Calculated properties

compound	system	theory	remark	isotropic ²⁹Si hyperfine coupling a [MHz]	axial ²⁹Si hyperfine coupling b (A∥ = a + 2b) [MHz]
diamond cubic elemental silicon	Mg on a lattice site (Mg$_{\mathrm{Si}}$), charge -1, spin 1/2, about C3v symmetry, nucleus: Si with 4 Si at 2.34 to 2.36 Å, 6.17 Å from the atom with the most spin, mean of 3 alike	PBEsol on HSE06 geometries	the isotropic part lacks core polarization	-4.02	-2.71
4H-carborundum	Co dopant on a Si site (Co$_{\mathrm{Si}}$), 4H polytype, charge -2, spin 3/2, on the hexagonal site of Si, about C3v symmetry, nucleus: Si with 4 C at 1.82 to 1.91 Å, 3.07 Å from the atom with the most spin, mean of 6 alike	PBEsol on HSE06 geometries	the isotropic part lacks core polarization	-3.59	-0.32
β-trisilicon tetranitride	P–B complex (P$_{\mathrm{Si}}$–B$_{\mathrm{Si}}$), charge -1, spin 1/2, about C1 symmetry, nucleus: Si with 4 N at 1.75 to 1.79 Å, 2.52 Å from the atom with the most spin	HSE06	this charge is never the stable one; the isotropic part lacks core polarization	-2.70	-10.6
alpha-quartz silicon(IV) oxide	Li–vacancy complex (Li$_{\mathrm{i}}$–V$_{\mathrm{Si}}$), charge -2, spin 1/2, about C1 symmetry, nucleus: Si with 4 O at 1.59 to 1.65 Å, 3.59 Å from the atom with the most spin	PBEsol on HSE06 geometries	HSE06, which gave the structure, may spread the hole too far; the isotropic part lacks core polarization	1.17	-3.61